DFT results

Within LDA, tetragonal CaO6PbSn2 (space group P4/mmm) is found to have a volume of 13.0 A^3/atom.
Within GGA-PBEsol, cubic ordered Al0.75Ga0.25Sb (space group P-43m) (+1% (001) biaxial strain) is found to have a volume of 29.4 A^3/atom.
trigonal S4SnV (space group P3m1) (-0.75% (0001) biaxial strain) was studied in PBE+D3(BJ), where its volume equals 19.6 A^3/atom.
Within GGA-PBEsol, tetragonal Cu2Si4TaY (space group P4mm) is found to have a volume of 15.5 A^3/atom.
ZrTaSi2 (space group Pmc21) was studied in GGA-PBEsol, where its volume equals 16.1 A^3/atom.
trigonal ordered Cd0.8Hg0.2Se (space group P3m1) (+1.2% (0001) biaxial strain) was studied in GGA-PBEsol, where its volume equals 28.8 A^3/atom.
tetragonal ordered In0.5Al0.5N (space group P4/mmm) was studied in MACE-MPA-0 (machine-learned potential), where its volume equals 11.0 A^3/atom.
tetragonal Co2Ge2Th (space group P4/nmm) (ferromagnetic (100) planes stacked antiferromagnetically) was studied in r²SCAN, where its volume equals 16.5 A^3/atom.